Calculated properties

PdF4 (C2, monoclinic); r²SCAN+rVV10; enthalpy of formation -1.4 eV per atom
Si2CO6 (Cmcm, orthorhombic); r²SCAN+rVV10; enthalpy of formation -2.5 eV per atom
Sr4O2(SO4)S (P1, triclinic); r2SCAN; enthalpy of formation -2.5 eV per atom
TaMoCo4Zn2 (P4/mmm, tetragonal); r2SCAN; enthalpy of formation -0.1 eV per atom
TbInZrS5 (Pnma, orthorhombic), non-spin-polarized; r²SCAN+rVV10; enthalpy of formation -1.6 eV per atom
KBi2VO6 (Cc, monoclinic); r²SCAN+rVV10; enthalpy of formation -2.0 eV per atom
InTiO (Cmc21, orthorhombic); r2SCAN; enthalpy of formation -1.8 eV per atom
ReN2 (Pa-3); r2SCAN; enthalpy of formation 0.6 eV per atom
ZnSb3O5F (Cc, monoclinic); r²SCAN+U+rVV10; enthalpy of formation -1.7 eV per atom
Ni2Al2O5 (Pmma, orthorhombic); r²SCAN+U+rVV10; enthalpy of formation -2.4 eV per atom
NiSc3O6 (R-3, rhombohedral); r²SCAN+U; enthalpy of formation -3.1 eV per atom
KBa5Hf4RuTcO18 (P2/m, monoclinic); HSE06; enthalpy of formation -2.9 eV per atom